{"compound": "TiN(111)/orthorhombic Hf0.5Zr0.5O2/TiN(111) stack with 5.6 additional O atoms per nm²", "system": "added F atom (bonded to 1 Zr at 2.24 Å and 3 Ti at 2.26 to 2.42 Å; 1.3 Å outside the electrode's outer plane that the polarization points away from) at F on O's site (1.3 Å outside the electrode's outer plane that the polarization points away from) in a stack", "method": "r2SCAN meta-GGA", "remark": "one small model of the interface; the oxide has a head-to-head domain wall", "Bader charge of F (ground state) [e]": -0.86}
{"compound": "elementary step CH3CH2C(C)(O)CHCC* + * → CH3CH2C(C)O* + CHCC* on Ru(10-15)", "method": "rev-vdW-DF2", "remark": "this method missed its lab check", "activation barrier from the adsorbed reactant [eV]": 0.90}